DFT results

In2W3O12 (indium tungstate) (space group Pbcn, orthorhombic) by HSE06 → computed E_gap 6.20 eV
tribasic lead sulfate (Pb4O2(SO4)(OH)2) by r2SCAN+rVV10 → net magnetic moment μ 0.00 μ_B/atom
K7AgBiTa7O24 (space group R3m, rhombohedral) by r2SCANh → computed energy gap including spin-orbit interaction 2.39 eV, crystallographic density Dx 7.29 g/cm^3, energy relative to the most stable decomposition products 26 meV atom⁻¹
Tl3CdBr2Cl3 (space group C2/m, monoclinic) by r2SCAN+rVV10 → net magnetic moment μ 0.00 μ_B/atom
GaB2N3 (space group Cmc2_1, orthorhombic) by HSE06 → computed E_gap 6.56 eV
CaHg3Cd3O6(OH)Cl (space group Cm, monoclinic) by r2SCAN+rVV10 → modulus of elasticity in shear 16 GPa, tensile modulus 42 GPa
PdSiB2O6 (space group I-42d, tetragonal) by evGW0 from r2SCAN → minimum vertical QP gap in eigenvalue-only self-consistent GW with fixed W (evGW0) 5.27 eV
La2CuCoO6 (space group P2_1/c, monoclinic) by r²SCAN → K0 169 GPa
TaMnSi(101) surface (space group Pnma, orthorhombic) by r²SCAN → vacuum work function 4.29 eV
AcBiAl2O6 (space group Imm2) by HSE06 (on a learned potential's structures, which DFT didn't relax again where its forces were small, with any size correction from that potential's own relaxations, and in HSE06's lattice) (remark: here with no correction for the supercell's size) → HSE06 migration barrier of interstitial Cu along the lowest-energy path 2.57 eV
PbY3Bi4Te12(0001) surface (space group R3m, rhombohedral) by RPBE → ΔE_ads(CH3) at the RPBE level 0.72 eV
KMo4Se2S6 (space group P-1, triclinic) by r²SCAN → K0 37 GPa
CaMgSe2 (space group Fd-3m, cubic) by G0W0@r2SCAN (with r2SCAN's spin-orbit coupling added) → computed minimum direct band gap (G0W0+SOC) 4.16 eV, computed G0W0+SOC direct–fundamental gap difference 0.00 eV
HoErWB6 (space group P6mm, hexagonal) by r2SCAN+rVV10 → K0 226 GPa
V2W8Mo2O35 (space group P-1) by r2SCAN+rVV10 → formation enthalpy -2.29 eV per atom
Ti13Pt19N6 (space group Pm-3m, cubic) by PBEsol → net magnetic moment μ 0.00 μ_B/atom